Computed values

| compound | symmetry | case | functional | result |
|---|---|---|---|---|
| PtIrCu2Al2 | Fmm2 | - | optB88-vdW | electronic density of states near the Fermi level (within about 0.2 eV) 0.483 states/eV per atom |
| Ni2AuIn | P4/mmm, tetragonal | +1.5% (100) biaxial strain, out-of-plane dimension fixed | LAK | electronic density of states near the Fermi level (within about 0.2 eV) 0.313 states/eV per atom; Fermi velocity averaged over the Fermi surface 3.892 10⁵ m/s |
| WCo3 | P-6m2 | - | HSE12s | electronic density of states near the Fermi level (within about 0.2 eV) 0.529 states/eV per atom; degree of spin polarisation around EF -15.35 %; highest spin magnetic moment among all atomic sites 2.259 μB |
| FeB-type MnB | - | - | PBEsol | electronic density of states near the Fermi level (within about 0.2 eV) 0.619 states/eV per atom; degree of spin polarisation around EF 31.93 %; highest spin magnetic moment among all atomic sites 1.777 μB |
| MnIr2Ge | Fm-3m | - | AM05 | electronic density of states near the Fermi level (within about 0.2 eV) 0.508 states/eV per atom; Fermi velocity averaged over the Fermi surface 3.574 10⁵ m/s; degree of spin polarisation around EF 34.05 %; highest spin magnetic moment among all atomic sites 3.593 μB |
| AlNi2Cu5 | C2/m, monoclinic | under 20 GPa | OFR2 | electronic density of states near the Fermi level (within about 0.2 eV) 0.371 states/eV per atom |
| MoFe2Pt3 | P4/mmm, tetragonal | - | BLYP | electronic density of states near the Fermi level (within about 0.2 eV) 0.708 states/eV per atom; degree of spin polarisation around EF -16.57 %; highest spin magnetic moment among all atomic sites 2.870 μB |
| SiC | P-4m2, tetragonal | +1% (001) biaxial strain | PBEsol | electronic density of states near the Fermi level (within about 0.2 eV) 0.255 states/eV per atom |
| Ir3Si2 | P-3m1, trigonal | +2% (0001) biaxial strain | HSE06 | electronic density of states near the Fermi level (within about 0.2 eV) 0.168 states/eV per atom |
| ScZr5 | Cm, monoclinic | under 0.5 GPa | HSE06 | electronic density of states near the Fermi level (within about 0.2 eV) 0.515 states/eV per atom |
| MnCoIn | I4mm | - | LDA | electronic density of states near the Fermi level (within about 0.2 eV) 1.065 states/eV per atom; Fermi velocity averaged over the Fermi surface 2.103 10⁵ m/s; degree of spin polarisation around EF -35.91 %; highest spin magnetic moment among all atomic sites 2.732 μB; magnetocrystalline anisotropy K per atom (K > 0 for an easy axis) 0.130 meV per atom; E_MCA/V (easy axis positive) 1.528 MJ/m³ |
| YPd5Al4 | P4/mmm, tetragonal | uniaxially strained by -1.5% along [100] | SCAN+rVV10 | electronic density of states near the Fermi level (within about 0.2 eV) 0.379 states/eV per atom |